Calculated properties

wurtsalt ZnZrN₂
functional: HSE06 hybrid DFT
calculated energy gap: 3.21 eV

Sr(0001) on a RuAl(111) substrate, coincidence cell 2
functional: r2SCAN+rVV10
W_sep: 3.08 J/m²
minimum atom–atom distance between film and substrate: 3.03 Å
junction contact potential: -1.71 eV